Simulation summary

## Ti₂ZrN₂O₃ (No. 12), P substituting for N (next to 4 Ti), sublattice concentration 1/12
RS-DDH results
calculated widest gap near the Fermi level: 2.524 eV
calculated gap between filled and empty levels: 2.524 eV

## In4TeS3 (Pm)
r2SCAN0 results
calculated widest gap near the Fermi level: 2.810 eV
calculated gap between filled and empty levels: 2.810 eV

## Y₂CsF₇ (No. 65), Cl substituting for F (site 2 of 3), sublattice concentration 1/21
HISS results
calculated widest gap near the Fermi level: 8.827 eV
calculated gap between filled and empty levels: 8.827 eV

## RbKAlF5 (Pmmm), neutral Rb interstitial, 32-atom cell
DFT (r2SCAN) results
calculated widest gap near the Fermi level: 6.971 eV
calculated gap between filled and empty levels: 0.000 eV

## VZrI₆ (No. 162), neutral Ar at an interstitial site, 24-atom supercell
r2SCAN+D3(BJ) results
remark: not the ground state
calculated widest gap near the Fermi level: 0.638 eV
calculated gap between filled and empty levels: 0.638 eV

## K3CuC4N4 (R3c)
hybrid DFT (HSE06) results
calculated widest gap near the Fermi level: 5.600 eV
calculated gap between filled and empty levels: 5.600 eV

## ZnInLaTe₃ (No. 63)
rev-vdW-DF2 results
calculated widest gap near the Fermi level: 1.087 eV
calculated gap between filled and empty levels: 1.087 eV

## Al₂Ga₃PAs₄ (No. 1), neutral As vacancy (site 1 of 4), 30-atom supercell
DFT (LDA) results
calculated widest gap near the Fermi level: 0.264 eV
calculated gap between filled and empty levels: 0.000 eV

## Cd₂Mg₂SeTe₃ (No. 25), I substituting for Te (site 1 of 2), sublattice concentration 1/12
hybrid DFT (HSE06) results
calculated widest gap near the Fermi level: 1.924 eV
calculated gap between filled and empty levels: 0.000 eV

## Al₂In₃As₅ (No. 119), neutral As vacancy (next to 4 In), 30-atom supercell
hybrid DFT (HSE06) results
calculated widest gap near the Fermi level: 0.610 eV
calculated gap between filled and empty levels: 0.000 eV

## Al₇InP₆As₂ (No. 8), neutral antisite In on the Al sublattice (site 2 of 7), 32-atom supercell
hybrid DFT (HSE06) results
calculated widest gap near the Fermi level: 2.117 eV
calculated gap between filled and empty levels: 2.117 eV

## Al₃Ga₂PAs₄ (No. 160)
hybrid DFT (HSE06) results
calculated widest gap near the Fermi level: 1.961 eV
calculated gap between filled and empty levels: 1.961 eV

## AlScN₂ (No. 10)
DD-RSH-CAM results
calculated widest gap near the Fermi level: 2.334 eV
calculated gap between filled and empty levels: 2.334 eV

## RuZrI₆ (No. 157)
r2SCAN50 results
calculated widest gap near the Fermi level: 5.169 eV
calculated gap between filled and empty levels: 5.169 eV

## MgCdO2 (Pmmn), neutral O vacancy (next to 2 Cd and 4 Mg), 32-atom cell
hybrid DFT (HSE06) results
calculated widest gap near the Fermi level: 2.116 eV
calculated gap between filled and empty levels: 2.116 eV

## ZnSr₂Te₂F₂ (No. 115), Cl substituting for F (site 2 of 2), sublattice concentration 1/8
hybrid DFT (HSE06) results
calculated widest gap near the Fermi level: 2.607 eV
calculated gap between filled and empty levels: 2.607 eV

## K2SrSnBr6 (R3), neutral Br vacancy (site 1 of 2), 30-atom cell
DFT (r2SCAN) results
calculated widest gap near the Fermi level: 2.099 eV
calculated gap between filled and empty levels: 1.187 eV

## K₆O₂ClBr (No. 65), neutral Li at an interstitial site, 30-atom supercell
DFT-PBEsol results
calculated widest gap near the Fermi level: 0.879 eV
calculated gap between filled and empty levels: 0.000 eV

## MoW₂Se₂Te₄ (No. 156), neutral antisite Te on the Se sublattice (site 1 of 2), 36-atom supercell
rev-vdW-DF2 results
calculated widest gap near the Fermi level: 0.638 eV
calculated gap between filled and empty levels: 0.638 eV

## AgGeAsO₅ (No. 15)
RS-DDH results
calculated widest gap near the Fermi level: 3.050 eV
calculated gap between filled and empty levels: 3.050 eV

## rubidium tetrafluoromanganate(II) (No. 12), Bi substituting for Mn, sublattice concentration 1/4
DFT (r2SCAN) results
calculated widest gap near the Fermi level: 1.342 eV
calculated gap between filled and empty levels: 1.342 eV

## Rb2PdO2 (Immm)
DFT-PBEsol results
calculated widest gap near the Fermi level: 1.172 eV
calculated gap between filled and empty levels: 1.172 eV

## Ga₅InSb₆ (No. 146)
hybrid DFT (HSE06) results
calculated widest gap near the Fermi level: 0.501 eV
calculated gap between filled and empty levels: 0.501 eV

## HgMgS₂ (No. 122)
hybrid DFT (HSE06) results
calculated widest gap near the Fermi level: 2.262 eV
calculated gap between filled and empty levels: 2.262 eV